Simulation summary

We ran HISS on near-interfacial In-site Mg in a heterostructure of amorphous Al2O3 on bixbyite-phase In2O3(001) (3.8 Å into the bixbyite In2O3 from interface 1) (remark: one site in one model; a metastable level in HSE06; the same calculation in HSE06 missed its lab check) and found that its transition level above valence band of bixbyite In2O3 (+1/0) is 1.73 eV and its transition level above valence band of bixbyite In2O3 (0/-1) is 1.22 eV.